Calculated properties

optPBE-vdW run on Fr2MoAgCl6 [Fm-3m, #225], on the lattice of Fr2MoAgBr6 finished: magnetic moment = 0.30 μB per atom
SG4 run on ZrGeO4 [Cmmm, #65], -0.75% biaxial strain in the (001) plane finished: total energy per atom referenced to zero strain = 1.634 meV/atom, average in-plane stress (σ_xx + σ_yy)/2 (tensile > 0) = -2.823 GPa
HSE06 run on ordered ScSe0.5Te0.5 [C2/m, #12] finished: average volume per atom = 22.5 Å^3/atom
PBEsol run on Hf3NbC4 [Cmmm, #65] finished: lowest q = 0 optical phonon frequency ν_opt (minus sign if imaginary) = 139.3 cm^-1, EPC constant λ = 0.392, electron mean free path λ (300 K) = 9.479 nm
PBEsol run on Ti4Ir3RhSb4 [P-43m] finished: average volume per atom = 18.9 Å^3/atom
PET-OMAD-S+D3(BJ) (machine-learned potential) run on Sc2In2YN5 [R3m] finished: bulk modulus K = 187 GPa
HSE06 run on CeFeGe3 [I4mm, #107] finished: average volume per atom = 17.5 Å^3/atom
r2SCAN+D3(BJ) run on ordered ZrS0.5Te1.5 [Cm, #8] finished: average volume per atom = 29.3 Å^3/atom
PET-OMAD-S (machine-learned potential) run on Ca2Ag [I4/mmm] finished: average volume per atom = 29.7 Å^3/atom
PBEsol run on SrNi2Ge2 [Fmmm] finished: average volume per atom = 17.3 Å^3/atom
HSE06 run on ScZrRuCo [P4mm], +2.4% biaxial strain in the (100) plane finished: lowest q = 0 optical phonon frequency ν_opt (minus sign if imaginary) = 125.2 cm^-1
LDA run on SrPbNb2O8 [C2/m, #12] (remark: doubtful: it includes the strain energy of another functional's geometry) finished: enthalpy of formation = -2.55 eV per atom